1. (111)-oriented bixbyite Y2O3 with a clean surface, ligand transfer O* + CCl4 → O-CCl3* + Cl*, which hands Cl to a top Y atom (originally bonded to 5 O), lateral cell area of 1.94 nm²: r2SCAN+rVV10 (remark: the ligand ends on another atom) Cl···Y distance in the product between the atoms meant to bond 4.62 Å, length of the newly formed C-O bond in the product 1.29 Å